| Crystal | Space group | System | Theory | Remark | Result | measured |
|---|---|---|---|---|---|---|
| W2Mo2Se3Te5 | P3m1 | - | rev-vdW-DF2 | - | formation enthalpy -0.3 eV per atom | - |
| LaYRu4Sb4 | C2/m | - | MACE-MPA-0 (machine-learned potential) | - | incompressibility 112 GPa | - |
| MnRhNiGe | F-43m | - | DFT (PBEsol) | - | electronic density of states near the Fermi level (within about 0.2 eV) 0.796 states/eV per atom; mean Fermi velocity ⟨v_F⟩ 3.505 10⁵ m/s; spin polarization near the Fermi level -32.31 %; largest on-site spin moment 3.351 μ_B | - |
| CrMnB8 | C2/m | uniaxially strained by -1.2% along [100] | DFT (PBE) | - | average volume per atom 7 Å3/atom | - |
| NaBiSn2O6 | P4mm | - | DFT (PBE) | - | computed min. direct gap 1.580 eV | - |
| NbRuCo | Imma | - | r2SCAN meta-GGA | - | average volume per atom 14 Å3/atom | - |
| TiWGe | P-62m | at 12 gigapascals | r2SCAN meta-GGA | - | electronic density of states near the Fermi level (within about 0.2 eV) 0.757 states/eV per atom | - |
| MoVTe4 | P-6m2 | - | DFT-LDA | - | magnetization M 0.1 μ_B/atom | - |
| Cu2InAlTe4 | I-4 | - | revPBE | - | computed energy band gap 0.7 eV | - |
| B2 CoAl | Pm-3m | - | WC | - | electronic density of states near the Fermi level (within about 0.2 eV) 0.391 states/eV per atom; mean Fermi velocity ⟨v_F⟩ 3.367 10⁵ m/s | - |
| Ag3Al | Pmmn | - | DFT (PBEsol) | - | D_calc 9.000 g/cm³; average nearest-neighbor distance 2.805 Å; lattice constant a 4.592 Å; unit-cell parameter b 5.634 Å; lattice constant c 5.000 Å; mean distance d_avg of the 12 nearest atoms from the Ag site 2.841 Å | Ag3Al (Mn type (cP20), P4332): density = 8.7 g/cm³ |
| Al4PAs3 | Pmm2 | -1.6% (001) biaxial strain | r2SCANh | - | computed energy band gap 2.0 eV | - |
| MgCd2Zn5Te8 | P3m1 | - | DFT (PBEsol) | doubtful: it includes the strain energy of another functional's geometry | formation enthalpy -0.4 eV per atom | - |
| NbP | P-6m2 | -2.25% (10-10) biaxial strain | PET-OMAD-S (machine-learned potential) | - | average volume per atom 15 Å3/atom | - |
| Nb5Al2C3 | R-3m | - | DFT (PBE) | - | D_calc 6.592 g/cm³; average nearest-neighbor distance 2.327 Å; lattice constant a 3.120 Å; lattice constant c 49.72 Å; Nb-site bond distance averaged over the first neighbor shell 2.200 Å | - |
| Ge2SiN4 | R3m | +4.5% (11-20) biaxial strain, out-of-plane dimension fixed | DFT (PBEsol) | doubtful | harmonic mean of the directional hole effective masses 0.726 m_0 | - |